Calculated properties

At the ωB97X-D3(BJ) level, gaseous RhBr2⁻ (triplet, anion of: rhodium dibromide) shows a center–ligand internuclear distance R(Rh–Br) of 2.445 angstrom and an angle Br-Rh-Br of 180 deg.